Zr3Au4Al2 [C2/m] by r2SCAN => volume 18.3 A^3/atom
C₄₀H₂₈N₂NiO₆ [P1̄, triclinic] by r2SCAN+rVV10 => volume 9.4 A^3/atom
La5CuBi3 [P63/mcm] by r2SCAN+rVV10 => n(La 5d) per atom summed over filled states 2.2, band center ε_5d − E_F of occupied La states -1.78 eV, n(La 4f) per atom summed over filled states 0.1, band center ε_4f − E_F of occupied La states -1.60 eV, n(Cu 3d) per atom summed over filled states 9.7, band center ε_3d − E_F of occupied Cu states -3.19 eV
CuF₂ [Pbcn, orthorhombic] by r2SCAN => effective mass of electrons 4.80 m_e
K₂(ClF₄)(HF₂) [P1̄, triclinic] by r2SCAN => effective hole mass along a direction 20° from the a axis 6.8 m_e, hole effective mass along [111] 11 m_e, hole mass m_h at 22° off the b-axis 15 m_e
CdBiSb [P1, triclinic], 121Sb Mössbauer spectrum by r2SCAN+rVV10 => ⟨δ⟩ relative to InSb -1.90 mm/s
C10H12Br10S8 [P-1] by r2SCAN+rVV10 shifted to the HSE06 gap => refractive index n at 12° from [010] (λ = 589 nm) 1.76, principal refractive index at 589 nm (42° from a) 2.54, n (λ = 589 nm, E at 27° to c) 3.00
Cs2Ce(BO3)2 [R-3m] by r2SCAN => average atomic basin volume of cesium from Bader analysis 32.1 Å3, average atomic basin volume of cerium from Bader analysis 15.9 Å3, average atomic basin volume of boron from Bader analysis 1.8 Å3, average atomic basin volume of oxygen from Bader analysis 16.8 Å3
Pd₂ZrTe₄ [Cmcm, orthorhombic] by r2SCAN => ΔE_f -0.56 eV per atom
BaCrCoP2 [I-4m2] by r2SCAN => shear elastic modulus 43.2 GPa, Young's modulus E 106 GPa, Poisson ratio 0.22, theoretical density 5.34 g cm⁻³, hydrostatic bulk modulus 63.8 GPa, universal anisotropy index A^U 0.35
FeCo₂ [Cmcm, orthorhombic] by r2SCAN => normalized volume derivative of the magnetic moment, (V/M)(dM/dV) 0.42, hydrostatic bulk modulus 200 GPa
CsKSiTeS₂ [C2/m, monoclinic] by r2SCAN+rVV10 => average atomic basin volume of cesium from Bader analysis 38.8 Å3, average atomic basin volume of potassium from Bader analysis 23.5 Å3, average atomic basin volume of silicon from Bader analysis 8.8 Å3, average atomic basin volume of tellurium from Bader analysis 53.1 Å3, average atomic basin volume of sulfur from Bader analysis 37.3 Å3